{"formula": "hydrogen interstitial (H_i) in amorphous In-Zn oxide with In:Zn = 1:3", "case": "q = +1, hydroxyl site: O coordinated by Zn (1.97 Å), Zn (2.07 Å), In (2.27 Å), next O 2.7 Å away from H", "xc": "DFT-r2SCAN", "remark": "a learned potential made the glass; this method's wavenumbers just missed their lab check", "O-H stretching mode frequency (harmonic) [cm^-1]": 3708, "length of the O–H bond [Å]": 0.969, "Bader charge of H [e]": 0.57}
{"formula": "H interstitial in 4:1:1 (In:Ga:Zn) amorphous In-Ga-Zn oxide", "case": "charge -1, hydroxyl O bonded to In at 2.11 Å and Zn at 2.12 and 2.42 Å, next O at 1.81 Å from H", "xc": "DFT-r2SCAN", "remark": "a learned potential made the glass; this method's wavenumbers just missed their lab check", "O-H stretching mode frequency (harmonic) [cm^-1]": 3312, "length of the O–H bond [Å]": 0.985, "Bader charge of H [e]": 0.59}
{"formula": "hydrogen interstitial (H_i) in amorphous In-Sn oxide with In:Sn = 9:1", "case": "charge -1, hydroxyl O bonded to In at 2.15, 2.29 and 2.33 Å, next O at 2.25 Å from H", "xc": "DFT-r2SCAN", "remark": "a learned potential made the glass; this method's wavenumbers just missed their lab check", "O-H stretching mode frequency (harmonic) [cm^-1]": 3710, "length of the O–H bond [Å]": 0.967, "Bader charge of H [e]": 0.55}
{"formula": "interstitial H in loosely packed, low-density amorphous InGaZnO4 (4.75 g/cm³)", "case": "charge state -1, hydroxyl group, O–In bonds 2.11 and 2.62 Å, O–Zn bond 2.17 Å, nearest H···O contact 2.54 Å", "xc": "DFT-r2SCAN", "remark": "a learned potential made the glass; this method's wavenumbers just missed their lab check", "O-H stretching mode frequency (harmonic) [cm^-1]": 3729, "length of the O–H bond [Å]": 0.968, "Bader charge of H [e]": 0.57}
{"formula": "interstitial H in amorphous In-Ga-Zn oxide (In:Ga:Zn = 2:2:1)", "case": "charge +1, as a hydroxyl whose O is bonded to Ga at 1.87 Å, Ga at 2.05 Å, with the next O 1.73 Å from H", "xc": "DFT-r2SCAN", "remark": "a learned potential made the glass; this method's wavenumbers just missed their lab check", "O-H stretching mode frequency (harmonic) [cm^-1]": 3120, "length of the O–H bond [Å]": 0.997, "Bader charge of H [e]": 0.60}
{"formula": "hydrogen interstitial in a-In2O3", "case": "charge -1, hydroxyl O bonded to In at 2.16, 2.28 and 2.40 Å, next O at 1.49 Å from H", "xc": "DFT-r2SCAN", "remark": "a learned potential made the glass; this method's wavenumbers just missed their lab check", "O-H stretching mode frequency (harmonic) [cm^-1]": 2532, "length of the O–H bond [Å]": 1.028, "Bader charge of H [e]": 0.61}
{"formula": "H interstitial in 1:1:2 (In:Ga:Zn) amorphous In-Ga-Zn oxide", "case": "charge -1, hydroxyl O bonded to Ga at 2.07 Å and In at 2.21 and 2.46 Å, next O at 1.91 Å from H", "xc": "DFT-r2SCAN", "remark": "a learned potential made the glass; this method's wavenumbers just missed their lab check", "O-H stretching mode frequency (harmonic) [cm^-1]": 3347, "length of the O–H bond [Å]": 0.986, "Bader charge of H [e]": 0.61}
{"formula": "hydrogen interstitial (H_i) in amorphous In-Ga oxide with In:Ga = 2:1", "case": "charge -1, hydroxyl O bonded to In at 2.15, 2.30 and 2.56 Å, next O at 2.19 Å from H", "xc": "DFT-r2SCAN", "remark": "a learned potential made the glass; this method's wavenumbers just missed their lab check", "O-H stretching mode frequency (harmonic) [cm^-1]": 3706, "length of the O–H bond [Å]": 0.967, "Bader charge of H [e]": 0.57}